Calculations on CrF6InPb [P3] with r²SCAN+rVV10 (remark: without LO-TO splitting) yield a top optical phonon of 521 cm⁻¹.
With r²SCAN+D3(BJ), we obtain for AgF2H [P63/mmc] (+1.5% shear strain between [1-100] and [0001]) (remark: without LO-TO splitting) a top optical phonon of 2063 cm⁻¹.
With r2SCAN meta-GGA, we obtain for CdIr2Sn2 [P-3m1] (+3% biaxial strain in the (0001) plane, other dimensions held) (remark: without LO-TO splitting) a top optical phonon of 177 cm⁻¹.
With HSE06 hybrid DFT, we obtain for As2Ca2SSr2 [I4/mmm] (remark: without LO-TO splitting) a top optical phonon of 447 cm⁻¹.